Simulation summary

BaSnSiS4 (space group P21/m); r2SCAN+rVV10 (remark: has imaginary modes); most negative vibrational frequency of the lattice -25 cm⁻¹; max. phonon frequency 569 cm⁻¹; highest Γ-point LO phonon wavenumber 569 cm⁻¹
Ba2CdUO6 (space group Fm-3m); r2SCAN (remark: has imaginary modes); most negative vibrational frequency of the lattice -134 cm⁻¹; max. phonon frequency 765 cm⁻¹
Ba3Hf2Se7 (space group I4/mmm); r2SCAN+rVV10 (remark: has imaginary modes); most negative vibrational frequency of the lattice -47 cm⁻¹; max. phonon frequency 282 cm⁻¹; highest Γ-point LO phonon wavenumber 276 cm⁻¹
SrZnTeO5 (space group C2/c); r2SCAN (remark: has imaginary modes); most negative vibrational frequency of the lattice -22 cm⁻¹; max. phonon frequency 794 cm⁻¹